MgSn5Te6 (space group C2/m) by r2SCAN+rVV10 (remark: without LO-TO splitting) → highest Γ-point phonon frequency 171 cm-1
Ba1 Bi1 Na1 (space group P-62m, no. 189) by r2SCAN and r2SCAN+rVV10 → electronic contribution to the dielectric constant 9.52, ionic dielectric constant 7.34, refraction index 3.09, refractive index anisotropy (Δn) 0.043, normal-incidence reflectance below the band gap 0.261, electronic part of the polarisability (αel) 19.3 Å³ per formula unit
Cu2 S2 Se1 Zr1 (space group C2/m, no. 12) by HSE06+SOC → undoped electrical conductivity over relaxation time at 600 K 3.1e-05 ×10¹⁸ per Ω m s, undoped electrical conductivity over relaxation time at 900 K 0.0031 ×10¹⁸ per Ω m s
Hg1 Sb2 (space group P-3m1, no. 164) by r2SCAN meta-GGA → SC gap 0.37 meV, relative variation of the superconducting energy gap Δ 30 %, λL 52 nm, superconducting coherence length 320 nm, electronic heat capacity coefficient renormalised by electron-phonon coupling 3.7 mJ/(K² mol of formula units), spin-summed density of states at the Fermi energy 0.30 per eV per atom
Cd5TeS4 (space group R3m) by r2SCAN+rVV10 → Cd-projected ⟨ωph⟩ 98 cm-1, Te-projected ⟨ωph⟩ 114 cm-1, S-projected ⟨ωph⟩ 241 cm-1
beta-Ge3N4, holes by r2SCAN+SOC → maximum power factor divided by relaxation time at room temperature 15 ×10¹⁰ W/(m K² s), maximum power factor divided by relaxation time at 600 K 30 ×10¹⁰ W/(m K² s), maximum power factor divided by relaxation time at 900 K 39 ×10¹⁰ W/(m K² s)
C1 Rh3 Sm1 (space group Pm-3m, no. 221), negative charge carriers (e⁻) by r2SCAN+SOC (remark: The undoped crystal's own electrons and holes change the coefficient by 10 μV/K or more up to 10²¹ per cm³ at 300 K, up to 10²¹ at 600 K and up to 10²¹ at 900 K, and the second set's often at heavier doping and lower temperature too. Those values hang on the overlap, and on giving electrons and holes the same relaxation time. r2SCAN can close a real gap. In the DFT code and without spin-orbit coupling, HSE06 gives these bands no gap) → absolute Seebeck coefficient S(T = 900 K) at doping level N = 1e+18 cm⁻³ -12 uV/K, absolute Seebeck coefficient S(T = 900 K) at doping level N = 1e+19 cm⁻³ -12 uV/K, absolute Seebeck coefficient S(T = 900 K) at doping level N = 1e+20 cm⁻³ -14 uV/K, absolute Seebeck coefficient S(T = 900 K) at doping level N = 1e+21 cm⁻³ -22 uV/K
Ga1 Mo1 O8 Sr4 (space group Cmmm, no. 65) by r2SCAN+U (remark: has imaginary modes; without LO-TO splitting) → highest Γ-point phonon frequency 833 cm-1
Li6TeO6 (space group R-3), at 300 K by r2SCAN meta-GGA → lattice thermal conductivity κL 4.3 W m-1 K-1, lattice thermal conductivity without isotope scattering 4.3 W m-1 K-1, lattice thermal conductivity including grain-boundary scattering (100 nm grains) 3.3 W m-1 K-1, thermal diffusivity of the lattice 1.4 mm²/s, isochoric volumetric heat capacity 3.10 MJ/(m³ K), Cv-weighted anharmonic phonon linewidth as % of frequency 6.1
Ca1 Mn1 O8 Se2 (space group I-4m2, no. 119), calculated at 300 K by r2SCAN+U → frequency at which the normalised accumulated lattice thermal conductivity for 100 nm crystallites reaches 50% 82 cm-1, frequency at which the normalised accumulated lattice thermal conductivity for 100 nm crystallites reaches 90% 307 cm-1
La8 O8 Se1 Te3 (space group P4/mmm, no. 123), calculated at 300 K by r2SCAN meta-GGA → lattice thermal conductivity κL 6.0 W m-1 K-1, lattice thermal conductivity without isotope scattering 6.1 W m-1 K-1, lattice thermal conductivity including grain-boundary scattering (100 nm grains) 4.7 W m-1 K-1, thermal diffusivity of the lattice 3.6 mm²/s, isochoric volumetric heat capacity 1.67 MJ/(m³ K), Cv-weighted anharmonic phonon linewidth as % of frequency 1.9
O5 Ta2 (space group Cm, no. 8) by HSE06 hybrid DFT → electronic contribution to the dielectric constant 4.48, refraction index 2.12, refractive index anisotropy (Δn) 0.177, normal-incidence reflectance below the band gap 0.128, electronic part of the polarisability (αel) 11.5 Å³ per formula unit [measured: O5 Ta2 (phase not stated): electronic permittivity 4.84 (refractive index squared), refractive index 2.28 (at 400 nm)]